Computed values

- MgZnBiSbN4 (I-4m2): PBEsol electronic DOS in a window of about ±0.4 eV centered on the Fermi energy 0.177 states/eV per atom
- Ni6AsP2 (P-6): PW91 electronic DOS in a window of about ±0.4 eV centered on the Fermi energy 0.582 states/eV per atom, E_mix (ref. Ni₂P and Ni₂As, both P6̄2m) -15.86 meV/atom
- cubic Be₄NiSi (#216), point defect Ge_Be, site fraction 1/16: RPBE electronic DOS in a window of about ±0.4 eV centered on the Fermi energy 0.262 states/eV per atom
- Li4MgHg2Ge (R3m), neutral Li vacancy (next to 3 Ge, 4 Hg, 4 Li and 3 Mg), 32-atom cell: PBE electronic DOS in a window of about ±0.4 eV centered on the Fermi energy 0.266 states/eV per atom
- WMo3N4 (P-6m2), Cl substituting for N (next to 6 Mo), 1 in 16: LAK electronic DOS in a window of about ±0.4 eV centered on the Fermi energy 0.394 states/eV per atom
- trigonal WZrS₃Se (#156), neutral point defect Zr_W, 24 atoms/cell: r2SCAN (remark: doubtful: the average over energy may be far from the value at the Fermi level itself, and can even change the other way) electronic DOS in a window of about ±0.4 eV centered on the Fermi energy 0.427 states/eV per atom
- TiPt3Si4 (Pm): r2SCAN electronic DOS in a window of about ±0.4 eV centered on the Fermi energy 0.459 states/eV per atom
- ZrTa2C3 (P-3m1), neutral Ta-on-Zr antisite, 24-atom cell: PBEsol electronic DOS in a window of about ±0.4 eV centered on the Fermi energy 0.310 states/eV per atom